Computed values

r2SCAN+rVV10 gives a surface O atom (bonded to Ge, and to Si of the adsorbate; 0.1 Å above the adsorbate-free surface's top heavy atom) beside the adsorbed product of the step O-H* + SiH2Cl2 → O-SiH2Cl* + HCl on OH/H-terminated Ge(100)-(2×1) (one of each per dimer, all OH on the same side of the dimer row) (at a coverage of 0.78/nm²) (remark: the product may have lower forms) a bond length O-Ge of 1.81 Å and a bond length O-Si (to the adsorbate) of 1.61 Å.